Simulation summary

MgCd2O3 (space group P-3m1), +2% biaxial strain in the (0001) plane, other dimensions held by GLLB-SC => calculated band gap 1.80 eV